First-principles data

V5Mo4Al (space group P4/mmm) | r2SCAN meta-GGA | modulus of rigidity 75 GPa | Young's modulus 200 GPa